DFT results

isolated Ru adatom on Ru(0001) with in-surface Sb at a concentration of 1/4 ML; GGA-PBEsol (remark: functionals disagree on its spin; the added element's arrangement is assumed); distance to the closest Ru atom at the transition state for the easiest surface hop 2.23 Å; perpendicular height at the transition state for the most favourable hop, referenced to the clean surface's highest atom 1.48 Å; Bader charge in the transition state (TS) of the easiest hop -0.13 e; magnitude of the adatom's Hirshfeld magnetic moment (spin only) at the easiest hop's transition state 0.00 μ_B
Cu/RuAl(110) (single adatom, bare surface); rev-vdW-DF2; d_min(adatom–Ru) at the lowest-energy adsorption site 2.46 Å; h_ad at the global-minimum site (zero at the clean surface's outermost atom) 1.91 Å; Bader charge at the lowest-energy site -0.08 e; adatom local spin magnetic moment, magnitude, by Hirshfeld analysis at the energetically most favourable site 0.00 μ_B
single Ru adatom on a monolayer of Ru adopting the in-plane lattice of Rh(111); GGA-PBEsol (remark: functionals disagree on its spin; the added element's arrangement is assumed); distance to the closest Ru atom at the transition state for the easiest surface hop 2.28 Å; perpendicular height at the transition state for the most favourable hop, referenced to the clean surface's highest atom 1.74 Å; Bader charge in the transition state (TS) of the easiest hop -0.01 e; magnitude of the adatom's Hirshfeld magnetic moment (spin only) at the easiest hop's transition state 0.00 μ_B
single copper adatom on a pseudomorphic ruthenium monolayer on copper (111); GGA-PBEsol (remark: the added element's arrangement is assumed); distance to the closest Ru atom at the transition state for the easiest surface hop 2.49 Å; perpendicular height at the transition state for the most favourable hop, referenced to the clean surface's highest atom 1.97 Å; Bader charge in the transition state (TS) of the easiest hop 0.14 e; magnitude of the adatom's Hirshfeld magnetic moment (spin only) at the easiest hop's transition state 0.00 μ_B
single molybdenum adatom on a pseudomorphic ruthenium monolayer on molybdenum (110); r2SCAN+rVV10 (remark: the added element's arrangement is assumed); distance to the closest Ru atom at the transition state for the easiest surface hop 2.37 Å; perpendicular height at the transition state for the most favourable hop, referenced to the clean surface's highest atom 1.14 Å; Bader charge in the transition state (TS) of the easiest hop 0.47 e; magnitude of the adatom's Hirshfeld magnetic moment (spin only) at the easiest hop's transition state 0.00 μ_B
single platinum adatom on two pseudomorphic layers of Ru on Pt(111); r2SCAN+rVV10 (remark: the added element's arrangement is assumed); distance to the closest Ru atom at the transition state for the easiest surface hop 2.54 Å; perpendicular height at the transition state for the most favourable hop, referenced to the clean surface's highest atom 2.06 Å; Bader charge in the transition state (TS) of the easiest hop -0.45 e; magnitude of the adatom's Hirshfeld magnetic moment (spin only) at the easiest hop's transition state 0.00 μ_B